Simulation summary

CH₃C(CH₂)NH₂* on Si-terminated CoSi₂(111)
functional: rev-vdW-DF2
shortest bond from adsorbate C to surface Si: 2.06 Å
longest C-C bond length within the adsorbate: 1.49 Å
C-N bond length within the adsorbate: 1.32 Å

HCHO adsorbed on Si-terminated C49-TiSi2(021) (axes a < c < b)
functional: rev-vdW-DF2
remark: the surface itself rearranges
shortest bond from adsorbate C to surface Si: 1.93 Å
shortest bond from adsorbate O to surface Ti: 2.11 Å
C-H bond length within the adsorbate: 1.10 Å
C-O bond length within the adsorbate: 1.44 Å

CH adsorbed on Si-terminated tetragonal MoSi2(112) precovered with 16.9 Si per nm², 1.24 nm² cell
functional: rev-vdW-DF2
remark: the surface itself rearranges; the layer rearranges into a lower form than its reference; the layer has a lower arrangement that the search missed
shortest bond from adsorbate C to surface Si: 1.89 Å
C-H bond length within the adsorbate: 1.10 Å

CH3CHNCH3 adsorbed on Ni/Si-terminated NiSi(111)
functional: rev-vdW-DF2
shortest bond from adsorbate C to surface Si: 1.96 Å
shortest bond from adsorbate N to surface Si: 1.95 Å
C-C bond length within the adsorbate: 1.53 Å
longest C-N bond length within the adsorbate: 1.53 Å

CH₃CC on the silicon-terminated PtSi(011) surface, Miller index referred to axes b < a < c
functional: rev-vdW-DF2
shortest bond from adsorbate C to surface Si: 1.80 Å
longest C-C bond length within the adsorbate: 1.45 Å
C-H bond length within the adsorbate: 1.10 Å

CH3 adsorbed on Si-terminated MnP-type RhSi(011) (axes b < a < c)
functional: rev-vdW-DF2
shortest bond from adsorbate C to surface Si: 1.89 Å
C-H bond length within the adsorbate: 1.10 Å